wurtzite AlN (P63mc), N on Al's site, net spin 0 μB at charge 0 and 1 μB at charge -1, in a metastable form at charge -1 / DD-r2SCAN (remark: a lower electronic state was found; other motions may carry the capture; such barriers missed their lab check, and real ones can be far lower) / ΔEb for h⁺ capture (Marcus), initial charge state -1 0.20 eV
α-cristobalite SiO2(101) surface with a single-silanol density of 4.9 nm⁻², reaction O-MoCl4* + NH3 → O-MoCl3(NH2)* + HCl (co-reactant's ligand exchange; following O-H* + MoCl5 → O-MoCl4* + HCl; the grafted Mo is bonded to one O of the surface), 1.63 nm² surface cell / transition-state theory on rev-vdW-DF2//r2SCAN+rVV10 (remark: r2SCAN+rVV10 missed its lab check on barriers; the products lie above the transition state) / log10 of the reaction rate per free site in s⁻¹ from the gas at 1 Torr and 300 °C 2.3 / log10 of the reaction rate per free site in s⁻¹ from the gas at 1 Torr and 400 °C 2.4 / log10(k/s⁻¹) from the adsorbed state at 100 °C -3.8 / log10(k/s⁻¹) from the adsorbed state at 200 °C 0.0 / log10(k/s⁻¹) from the adsorbed state at 300 °C 2.4 / log10(k/s⁻¹) from the adsorbed state at 400 °C 4.2
Cu(O2CH)⁺ + O2CH + 2e⁻ channel in electron ionization of gas-phase Cu(O2CH)2 / B2GP-PLYP-D3(BJ)//ωB97X-D3(BJ) (remark: not checked against measurements) / minimum energy thermochemically required for the reaction at 0 K 12.83 eV
bare Ir(111), intact adsorbed NMe3, coverage 0.98 per nm² / r2SCAN on r2SCAN+rVV10 geometries / work function with the adsorbate present 4.22 eV